ZnO (P63mc) with Ce on 2.08% of the Zn sites (8.8×10²⁰ cm⁻³), periodic array of neutral dopants, at the undoped r2SCAN lattice, site symmetry m, no spin-orbit coupling; r2SCAN meta-GGA (remark: not checked against measurements; another form is close in energy, and other methods may prefer it; the relaxation didn't fully converge); mean energy of the lowest majority-spin Ce f level in the conduction band (above the valence band edge): 2.22 eV; bottom of the lowest majority-spin Ce f level in the conduction band (above the valence band edge): 2.21 eV; top of the lowest majority-spin Ce f level in the conduction band (above the valence band edge): 2.23 eV; filling of the lowest majority-spin Ce f level in the conduction band: 92 %; share on Ce of the lowest majority-spin Ce f level in the conduction band: 96 %